crystal & symmetry & case & functional & remark & result \\
\hline
bismuth tantalate (BiTaO$_4$) & Pnc2 & neutral Bi$_{\mathrm{Ta}}$ center, 24-atom cell & LDA & - & calculated gap between filled and empty levels 1.327 eV \\
Fe$_2$Co$_3$ & R$\bar{3}$m & (10$\bar{1}$1) facet, 8.5 Å film & PBEsol+DMFT & not the ground state & largest lasting moment of a d shell in the paramagnet 2.392 μB; largest instantaneous moment of a d shell 2.684 μB \\
WMoCr & - & (100) film, about 9 Å thick (on the ordered crystal's own axes), with Mn for the outermost Cr & PBEsol & - & work function 4.1 eV \\
Ca$_2$Y$_3$S$_6$ & C2/m & neutral Ca$_{\mathrm{Y}}$ center (site 1 of 2), 33-atom cell, from the pure elements & PBEsol & - & defect formation energy 0.1 eV \\
SrCuPtGe$_2$ & I$\bar{4}$m2 & (100) facet, 12.9 Å film & HISS & - & density of states within about 0.2 eV of the Fermi level 0.322 states/eV per atom \\
CoNiGe & P$\bar{6}$2m & - & PET-OMat-S (machine-learned potential) & - & energy of formation -0.2 eV/atom \\
V$_5$B$_2$C & I4/mcm & - & AM05 & - & density of states within about 0.4 eV of the Fermi level 0.494 states/eV per atom \\
magnesium sulfate (MgSO$_4$) & I$\bar{4}$ & (100) facet, 13.1 Å film & MS-PBEl & doubtful: it includes the strain energy of another functional's geometry & surface energy 0.4 J/m2 \\
Y$_2$CrMoCSi$_2$ & Cm & (010) facet, 7.4 Å film & PBEsol+DMFT & - & largest lasting moment of a d shell in the paramagnet 1.010 μB; largest instantaneous moment of a d shell 2.221 μB \\
ordered CdS$_{0.6}$Se$_{0.4}$ & Imm2 & (010) facet, 10.5 Å film & r2SCAN+D4 & - & electron affinity 4.2 eV \\
ordered MnGa$_{0.25}$Al$_{0.75}$ & Pmmm & neutral Vac$_{\mathrm{Mn}}$ center (next to 8 Al and 4 Mn), 32-atom cell & r2SCAN & - & mean outward shift of the defect site's first shell of neighbours 0.006 Å; largest shift of a host atom 0.042 Å \\
Zr$_2$Ta$_3$WC$_6$ & P$\bar{3}$m1 & neutral O$_{\mathrm{i}}$ center, 36-atom cell & r2SCAN+rVV10 & - & density of states within about 0.4 eV of the Fermi level 0.293 states/eV per atom \\
Cu3Au-type Ni$_3$Sn & - & W$_{\mathrm{Sn}}$ center, 1 in 8 & PBEsol & - & density of states within about 0.4 eV of the Fermi level 0.571 states/eV per atom \\
MnRhTe & F-43m & (110) surface, 8.6 Å film & HSEsol & doubtful: it includes the strain energy of another functional's geometry & surface energy 1.1 J/m2 \\
AgBi$_2$Se$_3$Cl & P2$_1$/m & (010) facet, 10.2 Å film & HISS & - & calculated band gap 2.0 eV \\
ordered In$_{0.5}$Ga$_{0.5}$As$_{0.75}$Sb$_{0.25}$ & Cm & (010) facet, 6.3 Å film & SevenNet-l3i5 (machine-learned potential) & - & surface energy 0.4 J/m2 \\
PdNiF$_6$ & R$\bar{3}$ & Cu$_{\mathrm{Ni}}$ center, 1 in 4 & PBEsol & - & calculated widest gap near the Fermi level 0.446 eV; calculated gap between filled and empty levels 0.000 eV \\
MgAgLa$_4$HgSn & Pmmm & - & PBEsol & - & energy of formation -0.4 eV/atom \\
MgScRhZn & F$\bar{4}$3m & - & HSE06 & doubtful: it includes the strain energy of another functional's geometry & energy of formation -0.6 eV/atom \\
Y$_3$RhGa$_3$Sn$_2$ & P$\bar{6}$2m & - & PET-MAD-S 1.6 (machine-learned potential) & - & lowest optical phonon at the zone centre (negative if imaginary) 86.48 cm⁻¹ \\
Ba$_2$Ag$_3$In$_6$ & P31m & - & PBEsol & - & density of states within about 0.4 eV of the Fermi level 0.507 states/eV per atom \\
Sc2GeN & R-3m & - & LDA & - & density of states within about 0.4 eV of the Fermi level 0.303 states/eV per atom \\
mercury sulfide (HgS) & P4$_2$/mnm & Au$_{\mathrm{Hg}}$ center, 1 in 16 & r2SCAN & - & calculated gap between filled and empty levels 0.000 eV \\
NiAu$_2$In & P4/mmm & neutral In$_{\mathrm{Ni}}$ center, 32-atom cell, from the pure elements & r2SCAN+rVV10 & - & defect formation energy 0.5 eV \\